LDA+U predicts that a nanosheet of Br1 Cr1 S1 [Pmmn, orthorhombic] (2 layers) has a largest local spin magnetic moment μ_spin of 2.860 μ_B.

PBE predicts that substitutional zinc on the gallium site in ordered In0.5Ga0.5AlO3 [R3, rhombohedral] (1 in 4) has a largest local spin magnetic moment μ_spin of 0.083 μ_B.

LDA gives a sheet of CoCl2 [P-3m1] (1 layer) a largest local spin magnetic moment μ_spin of 2.404 μ_B.

PBE+U gives Co5 O8 Zn1 [F-43m, cubic] a largest local spin magnetic moment μ_spin of 2.913 μ_B.

r²SCAN gives a neutral aluminum vacancy defect in Al1 Bi2 O6 Sc1 [R3, rhombohedral] (40-atom cell) a largest local spin magnetic moment μ_spin of 0.052 μ_B.

PBE gives the (001) face of Nb1 O4 Ti1 [P21/c, monoclinic] (7.6 Å film) (remark: doubtful) a largest local spin magnetic moment μ_spin of 0.515 μ_B.

WC gives the (100) face of Cr1 O4 Ti1 [Pmn21, orthorhombic] (4.4 Å film) a largest local spin magnetic moment μ_spin of 2.416 μ_B.

rev-vdW-DF2 predicts that a sheet of MnZnBr4 [P2/m] (2 layers) has a largest local spin magnetic moment μ_spin of 4.387 μ_B.

r2SCAN+rVV10 gives CdMnCl4 [P2/m] a largest local spin magnetic moment μ_spin of 4.534 μ_B.

PBEsol+U predicts that VNbO4 [Pmma] has a largest local spin magnetic moment μ_spin of 1.719 μ_B.

vdW-DF2 gives Al6 Co2 Cu3 Rh1 [Cmmm, orthorhombic] (remark: doubtful) a largest local spin magnetic moment μ_spin of 0.479 μ_B.

PW91 gives C1 N7 Si6 [P1, triclinic] (close pair) a largest local spin magnetic moment μ_spin of 0.657 μ_B.

PBE gives MnAl2O4 spinel [Fd-3m, cubic] a largest local spin magnetic moment μ_spin of 4.363 μ_B. When it is measured, the ordered moment is 3.91 μB (cubic, for Mn, 4.2 K).

PBE+D3(BJ) predicts that Pt3 S1 Se7 Ti1 [P3m1, trigonal] has a largest local spin magnetic moment μ_spin of 0.166 μ_B.

rev-vdW-DF2 gives a nanosheet of Bi2 Mn1 Te4 [R-3m, rhombohedral] (2 layers) a largest local spin magnetic moment μ_spin of 4.163 μ_B.